Simulation summary

Calculations on LiTaNb$_{2}$Se$_{6}$ (P6$_{3}$22) with r2SCAN+rVV10 yield a net spin moment of 0.00 μ_B/atom.